ωB97X-D3(BJ) gives gaseous TeEtCl⁺ (doublet, cation of: chloro(ethyl)tellurium) a Hirshfeld charge q(Te) of 0.73 e, a Hirshfeld charge of the ethyl ligand of 0.20 e, a Hirshfeld charge q(Cl) of 0.07 e, a Hirshfeld spin population on the Te atom of 0.81, an ethyl group Hirshfeld spin population of 0.06 and a Hirshfeld spin population on the Cl atom of 0.13. transition-state theory on ωB97M-V//r2SCAN+rVV10 with a CCSD(T) cluster correction predicts that the reaction O-SiPh(OMe)2* + H2O → O-Si(OH)(OMe)2* + C6H6 (co-reactant's ligand exchange; following O-H* + SiPh(OMe)3 → O-SiPh(OMe)2* + MeOH; the grafted Si is bonded to one O of the surface) on alpha-cristobalite SiO2 (101) surface, single silanol coverage 4.9 /nm² (A = 1.63 nm² per surface cell) (remark: r2SCAN+rVV10 missed its lab check on barriers) has a common logarithm of the rate constant in s⁻¹ for the adsorbed reactant to cross the barrier at 300 °C of -7.4 and a common logarithm of the rate constant in s⁻¹ for the adsorbed reactant to cross the barrier at 400 °C of -4.4. HISS gives substitutional F at the O site in a-InGaZnO with In:Ga:Zn = 2:1:3 (at an O site with original Zn–O bonds of 1.98 and 2.02 Å and In–O bonds of 2.07 and 2.23 Å) (remark: a learned potential made the glass; not checked against measurements; one site in one model) a reaction energy ΔE for V_O (charge 0) + ½F2 → filled site (charge +1) with E_F at the conduction band minimum (negative if favourable) of -4.14 eV and a reaction energy ΔE for V_O (charge +2) + ½F2 → filled site (charge +1) with E_F at the conduction band minimum (negative if favourable) of -6.05 eV. r²SCAN predicts that interstitial-type H defect near the interface of a monoclinic HfO2(001) layer on non-crystalline SiO2 (in monoclinic-phase HfO2 at 2.3 Å from interface 2, the +1 state bonding to 1 O and the -1 state to 2 Hf) (remark: one site in one model; its depth differs with its charge; the same calculation in HSE06 missed its lab check) has an effective U for charge state 0 of -3.90 eV.